Q: What does DFT (LDA) give for lanthanum lutetium oxide (#156)?
A: The reciprocal of the direction-averaged inverse hole effective mass is 1.145 m0.

Q: What does r2SCAN+D3(BJ) give for calcite-type lutetium orthoborate (under biaxial strain of +1% in the (0001) plane)?
A: The reciprocal of the direction-averaged inverse hole effective mass is 1.345 m0.

Q: What does DFT-PBE give for ordered Mg0.75Zn0.25O (#221) (remark: doubtful)?
A: The reciprocal of the direction-averaged inverse hole effective mass is 0.816 m0.

Task: estimate the PBEsol+D3(BJ) result for aluminium monosulfide (#186) (with the lattice vectors of GaS).
Answer: reciprocal of the direction-averaged inverse hole effective mass 0.529 m0